{"formula": "MgNiP", "sg": "P4/nmm", "case": "(100) surface, 5.6 Å film", "xc": "HSE06", "remark": "doubtful: it includes the strain energy of another functional's geometry", "surface energy per unit area [J m⁻²]": 1.16}
{"formula": "NpIr2Si2(100) slab", "sg": "P4/nmm", "case": "8.2 Å thick", "xc": "LDA", "remark": "not the ground state; doubtful: it includes the strain energy of another functional's geometry", "surface energy per unit area [J m⁻²]": 2.11}
{"formula": "HfPt3Pd4(010) slab", "sg": "Immm", "case": "4.0 Å thick", "xc": "rev-vdW-DF2", "remark": "doubtful: it includes the strain energy of another functional's geometry", "surface energy per unit area [J m⁻²]": 2.15}
{"formula": "YMn2Si(11-20) slab", "sg": "R3m", "case": "5.8 Å thick", "xc": "MACE-MPA-0 (machine-learned potential)", "surface energy per unit area [J m⁻²]": 1.70}
{"formula": "Au4In2Sb", "sg": "R-3m", "case": "(10-11) surface, 12.5 Å film", "xc": "PBEsol", "surface energy per unit area [J m⁻²]": 0.51}
{"formula": "Fe2CoNi4", "sg": "I4/mmm", "case": "(110) surface, 8.7 Å film", "xc": "BEEF-vdW", "remark": "doubtful: it includes the strain energy of another functional's geometry", "surface energy per unit area [J m⁻²]": 2.26}
{"formula": "AuAsO4(100) slab", "sg": "I-4", "case": "6.0 Å thick", "xc": "PBEsol", "surface energy per unit area [J m⁻²]": 0.33}
{"formula": "IrF3", "sg": "R-3c", "case": "(11-20) surface, 4.9 Å film", "xc": "HSE06", "surface energy per unit area [J m⁻²]": 1.25}
{"formula": "V3Zn2N", "sg": "P4132", "case": "(001) surface, 6.5 Å film", "xc": "r2SCAN", "surface energy per unit area [J m⁻²]": 2.86}
{"formula": "LiNbFeSn(110) slab", "sg": "F-43m", "case": "4.3 Å thick", "xc": "PBEsol", "surface energy per unit area [J m⁻²]": 1.80}
{"formula": "Ga2Si2O7", "sg": "P21/c", "case": "(010) surface, 4.7 Å film", "xc": "SevenNet-l3i5 (machine-learned potential)", "surface energy per unit area [J m⁻²]": 0.93}
{"formula": "LiPdH", "sg": "P4/mmm", "case": "(110) surface, 15.6 Å film", "xc": "PBEsol", "surface energy per unit area [J m⁻²]": 1.13}
{"formula": "LaPtAuSi2(100) slab", "sg": "P4/nmm", "case": "8.6 Å thick", "xc": "PBEsol", "surface energy per unit area [J m⁻²]": 1.46}
{"formula": "Co2PdNi", "sg": "I-4m2", "case": "(100) surface, 5.4 Å film", "xc": "BLYP", "remark": "doubtful: it includes the strain energy of another functional's geometry", "surface energy per unit area [J m⁻²]": 1.68}
{"formula": "Sr2Zn2GeSn(11-20) slab", "sg": "P-6m2", "case": "4.5 Å thick", "xc": "LDA", "remark": "doubtful: it includes the strain energy of another functional's geometry", "surface energy per unit area [J m⁻²]": 0.88}
{"formula": "PuRu", "sg": "Pm-3m", "case": "(110) surface, 9.4 Å film", "xc": "PBEsol", "remark": "doubtful", "surface energy per unit area [J m⁻²]": 1.34}
{"formula": "alpha-cristobalite GeO2(100) slab", "sg": "P41212", "case": "12.5 Å thick", "xc": "r²SCAN+rVV10", "surface energy per unit area [J m⁻²]": 0.68}
{"formula": "Zr2Ge(100) slab", "sg": "P4/nmm", "case": "9.8 Å thick", "xc": "HSE06", "remark": "doubtful: it includes the strain energy of another functional's geometry", "surface energy per unit area [J m⁻²]": 1.92}
{"formula": "Ti3Te(111) slab", "sg": "Pm-3m", "case": "7.1 Å thick", "xc": "PET-OMat-S (machine-learned potential)", "surface energy per unit area [J m⁻²]": 1.08}
{"formula": "Pd2Cu(001) slab", "sg": "I4/mmm", "case": "11.0 Å thick", "xc": "r2SCAN", "surface energy per unit area [J m⁻²]": 1.68}
{"formula": "ZnMoN2(11-20) slab", "sg": "P63mc", "case": "5.8 Å thick", "xc": "optB88-vdW", "remark": "doubtful: it includes the strain energy of another functional's geometry", "surface energy per unit area [J m⁻²]": 2.67}
{"formula": "LaAlSi2(11-20) slab", "sg": "P-3m1", "case": "4.2 Å thick", "xc": "PET-MAD-S 1.6 (machine-learned potential)", "surface energy per unit area [J m⁻²]": 1.03}
{"formula": "La6GaSb2(10-10) slab", "sg": "P-62m", "case": "14.7 Å thick", "xc": "r2SCAN", "surface energy per unit area [J m⁻²]": 0.78}
{"formula": "NiSn3", "sg": "P63/m", "case": "(0001) surface, 4.0 Å film", "xc": "PET-OMat-S (machine-learned potential)", "surface energy per unit area [J m⁻²]": 0.46}